DFT results

## orthorhombic Rb3PaSe4 (space group Cmmm)
r2SCAN+rVV10 results
energy separation ΔE to the next valence band: 0.31 eV

## orthorhombic Li4Ba2SrAs4 (space group Immm)
r²SCAN results
energy separation ΔE to the next valence band: 0.45 eV

## triclinic C15H13ClN2O2S (space group P-1)
r2SCAN+rVV10 results
energy separation ΔE to the next valence band: 0.00 eV

## monoclinic K2DyHoSe4 (space group P2/m)
r2SCAN+rVV10 results
energy separation ΔE to the next valence band: 0.00 eV

## monoclinic CsGeBrF2 (space group P2_1/m)
r2SCAN+rVV10 results
energy separation ΔE to the next valence band: 0.00 eV

## monoclinic Cs3Bi2P3S12 (space group P2_1/c)
r2SCAN+rVV10 results
energy separation ΔE to the next valence band: 0.00 eV

## triclinic diphosphorus tetrabromide (P2Br4) (space group P-1)
r2SCAN+rVV10 results
energy separation ΔE to the next valence band: 1.30 eV

## monoclinic CuNbO3 (space group P2_1/c)
r²SCAN results
energy separation ΔE to the next valence band: 0.00 eV

## orthorhombic Cd2GeAs4 (space group Pnma)
r²SCAN results
energy separation ΔE to the next valence band: 0.20 eV

## orthorhombic distrontium stannate (Sr2SnO4) (space group Cmce)
r²SCAN results
energy separation ΔE to the next valence band: 0.00 eV

## triclinic C28H28Cu2I2N6S2 (space group P-1)
r2SCAN+rVV10 results
energy separation ΔE to the next valence band: 0.03 eV

## cubic Rb4BaU3O12 (space group Im-3m)
r²SCAN results
energy separation ΔE to the next valence band: 0.00 eV

## Sr3Ga3TaSi2O14 (space group P321)
r²SCAN results
energy separation ΔE to the next valence band: 0.00 eV

## H-type lanthanum pyrosilicate
r²SCAN results
energy separation ΔE to the next valence band: 0.00 eV

## ScSeO4 (space group Pc)
r²SCAN results
energy separation ΔE to the next valence band: 0.00 eV

## monoclinic C12H10Cl2N2 (space group P2_1/c)
r2SCAN+rVV10 results
energy separation ΔE to the next valence band: 0.00 eV

## triclinic TlPO4·H2O (space group P-1)
r²SCAN results
energy separation ΔE to the next valence band: 0.06 eV

## triclinic C2H8Cl2N4O2Zn (space group P-1)
r2SCAN+rVV10 results
energy separation ΔE to the next valence band: 0.00 eV

## rhombohedral LiZnF3 (space group R3c)
r²SCAN results
energy separation ΔE to the next valence band: 0.00 eV

## rhombohedral TlInO3 (space group R-3)
r²SCAN results
energy separation ΔE to the next valence band: 0.00 eV

## monoclinic ordered Rb2AuI0.5Br0.5 (space group P2/m)
r2SCAN+rVV10 results
energy separation ΔE to the next valence band: 0.17 eV

## orthorhombic Ba2ZnSnS5 (space group Cmc2_1)
r2SCAN+rVV10 results
energy separation ΔE to the next valence band: 0.01 eV

## GaSb4F13 (space group I-4)
r²SCAN results
energy separation ΔE to the next valence band: 0.14 eV

## orthorhombic magnesium selenite (MgSeO3) (space group Pnma)
r²SCAN results
energy separation ΔE to the next valence band: 0.00 eV

## triclinic ordered Cs0.5Li3.5P2O7 (space group P-1)
r²SCAN results
energy separation ΔE to the next valence band: 0.00 eV

## triclinic C12H16Cl2N4O5 (space group P-1)
r2SCAN+rVV10 results
energy separation ΔE to the next valence band: 0.01 eV

## monoclinic K2Cd2O3 (space group P2_1/c)
r²SCAN results
energy separation ΔE to the next valence band: 0.00 eV

## monoclinic Tl2HfSi2O7 (space group P2_1/m)
r²SCAN results
energy separation ΔE to the next valence band: 0.00 eV

## orthorhombic C6H8Cl8N4Pt (space group Pnnm)
r2SCAN+rVV10 results
energy separation ΔE to the next valence band: 0.00 eV

## monoclinic SrCuScSe3 (space group P2_1/m)
r²SCAN results
energy separation ΔE to the next valence band: 0.24 eV

## TlNbCl6 (space group C2/c)
r2SCAN+rVV10 results
energy separation ΔE to the next valence band: 0.00 eV

## Rb3Tl3MgBr8 (space group R-3m)
r2SCAN+rVV10 results
energy separation ΔE to the next valence band: 0.01 eV